Simulation summary

Formula, Method, Remark, Result
Cmcm ZrSi2(001) on C2/m Hf2Te(001), r2SCAN+rVV10, -, work of separation 1.82 J/m²; shortest distance across 2.70 Å; contact potential 1.00 eV
Cu(001) on Ti-ended Ti2AlN(0001) (211 MAX structure), r2SCAN+rVV10, -, work of separation 4.54 J/m²; work of adhesion (at most twice the metal's surface energy) 4.04 J/m²; contact angle 0 degrees; spacing 2.12 Å
Pm-3m LaZn(110) on P63/mmc C(0001), r2SCAN+rVV10, -, work of separation 0.86 J/m²; shortest distance across 2.70 Å; contact potential -1.12 eV
Ag2SiS3(001) with a Nb4AlC3(0001) overlayer, r2SCAN+rVV10, this method failed a lab check: work of separation, work of separation 2.35 J/m²
SiGe(110) with a TiPtSn(110) overlayer, r2SCAN+rVV10, -, work of separation 2.39 J/m²; shortest distance across 2.44 Å; interface dipole -0.70 eV
Lu(0001) with a Cu3Al(100) overlayer, r2SCAN+rVV10, -, work of separation 3.21 J/m²; shortest distance across 2.66 Å; contact potential 1.33 eV
P42/mnm IrO2(110) on Fm-3m K2PtCl6(100), r2SCAN+rVV10, this method failed a lab check: work of separation, work of separation 0.71 J/m²
SrCaGe(100) with a rhombohedral Ga2O3(10-11) overlayer, r2SCAN+rVV10, -, work of separation 2.28 J/m²; shortest distance across 2.18 Å; interface dipole 2.80 eV
Os(0001)/Al2O3(11−20) (corundum structure), r2SCAN+rVV10, this method failed a lab check: a work of adhesion's change between two substrates, work of separation 1.62 J/m²; work of adhesion (at most twice the metal's surface energy) 1.62 J/m²; contact angle 124 degrees
P-3m1 SiTe2(0001) on I4/m Ga2Te5(101), r2SCAN+rVV10, this method failed a lab check: work of separation, work of separation 0.15 J/m²
Cu2SiSe3(010) with a La2TiO5(001) overlayer, r2SCAN+rVV10, -, work of separation 1.51 J/m²; shortest distance across 1.62 Å; interface dipole -2.30 eV
rhombohedral Al2O3(0001) with a BaMg2Bi2(0001) overlayer, r2SCAN+rVV10, -, work of separation 2.11 J/m²; shortest distance across 2.23 Å; interface dipole 0.74 eV
Lu2WO6(101) with a ZrSi2(010) overlayer, r2SCAN+rVV10, this method failed a lab check: work of separation, work of separation 2.38 J/m²
CuInTe2(110) with a RbSmSe2(10-14) overlayer, r2SCAN+rVV10, -, work of separation 0.44 J/m²; shortest distance across 2.44 Å; interface dipole -1.15 eV
R-3m Sb2Te3(0001) on Fm-3m Na2Te(111), r2SCAN+rVV10, -, work of separation 0.25 J/m²; shortest distance across 3.22 Å; interface dipole 0.54 eV
F-43m InP(110) on Fm-3m ZrO2(110), r2SCAN+rVV10, -, work of separation 0.78 J/m²; shortest distance across 2.08 Å; interface dipole 1.74 eV
Os(0001)/ZrO2(001) (tetragonal zirconia structure), r2SCAN+rVV10, this method failed a lab check: a work of adhesion's change between two substrates, work of separation 1.54 J/m²; work of adhesion (at most twice the metal's surface energy) 1.54 J/m²; contact angle 125 degrees
GaSe(0001) [P6_3/mmc] with a PtSn(10-10) overlayer, r2SCAN+rVV10, this method failed a lab check: work of separation, work of separation 0.29 J/m²
FePt(001) with a CuS(0001) overlayer, r2SCAN+rVV10, -, work of separation 3.77 J/m²; shortest distance across 2.18 Å; contact potential -0.71 eV
Y2SiO5(20-1) with a BP(110) overlayer, r2SCAN+rVV10, -, work of separation 1.29 J/m²; shortest distance across 1.49 Å; interface dipole 1.77 eV
NaInSe2(10-14) with a BaTi2O5(10-1) overlayer, r2SCAN+rVV10, -, work of separation 1.07 J/m²; shortest distance across 2.18 Å; interface dipole -0.70 eV
LiTaO3(11-20) with a LiPd(10-11) overlayer, r2SCAN+rVV10, this method failed a lab check: work of separation, work of separation 1.34 J/m²
RuSi(100) with an InSe(0001) [P-6m2] overlayer, r2SCAN+rVV10, -, work of separation 0.78 J/m²; shortest distance across 2.47 Å; interface dipole -0.14 eV
MgAl2Se4(0001) with a rhombohedral InSe(0001) overlayer, r2SCAN+rVV10, -, work of separation 0.25 J/m²; shortest distance across 3.86 Å; interface dipole 0.03 eV
Nb(110)/YOF(0001) (rhombohedral oxyfluoride structure), r2SCAN+rVV10, this method failed a lab check: a work of adhesion's change between two substrates, work of separation 0.64 J/m²; work of adhesion (at most twice the metal's surface energy) 0.64 J/m²; contact angle 138 degrees
Os(0001)/VB(101) (CrB structure), r2SCAN+rVV10, -, work of separation 4.72 J/m²; work of adhesion (at most twice the metal's surface energy) 4.72 J/m²; contact angle 73 degrees; spacing 1.60 Å
GeS(001) with an InGaSb2(100) [zincblende (110)] overlayer, r2SCAN+rVV10, -, work of separation 0.34 J/m²; shortest distance across 2.61 Å; interface dipole -0.04 eV
"P-4m2 AlGaAs2(112) [zincblende (110)] on I-42d CuInSe2(110), fit 2", r2SCAN+rVV10, -, work of separation 1.41 J/m²; shortest distance across 2.35 Å; interface dipole -0.01 eV
R-3m Bi2GeTe4(0001) on P42/mnm MgF2(110), r2SCAN+rVV10, -, work of separation 0.22 J/m²; shortest distance across 2.97 Å; interface dipole -0.23 eV
Pd(001)/W2C(111) (ζ-Fe2N structure), r2SCAN+rVV10, -, work of separation 4.12 J/m²; work of adhesion (at most twice the metal's surface energy) 4.12 J/m²; contact angle 15 degrees; spacing 1.47 Å
MgSe(100) with a ZnGa2Te4(100) overlayer, r2SCAN+rVV10, -, work of separation 0.18 J/m²; shortest distance across 3.35 Å; interface dipole -0.07 eV
AlInP2(100) [zincblende (110)] with a Cu2S(100) overlayer, r2SCAN+rVV10, -, work of separation 0.90 J/m²; shortest distance across 2.27 Å; interface dipole -0.04 eV